Within G0W0 from r2SCAN + r2SCAN relaxation energies, interstitial phosphorus (P$_{i}$) in periclase (MgO) (remark: a lower state may be missing; the guest may have taken a host atom's site; the host's gap may be too narrow; not converged with the cell's size; not checked against measurements) is found to have a trap level E$_t$ − E$_v$ (-/3-) of 6.83 eV.
subsurface interstitial H under the Si-terminated NiSi2(111) surface (2.0 H atoms/nm², most stable site 2.58 to 5.16 Å deep) was studied in r2SCAN+rVV10 on rescaled rev-vdW-DF2 geometries (remark: the same calculation in rev-vdW-DF2 missed its lab check on pure metals), where its dissolution energy of hydrogen (reference: 0.5 H$_2$ gas, negative means exothermic) equals 1.76 eV and its ΔE vs. H(ads) equals 2.19 eV.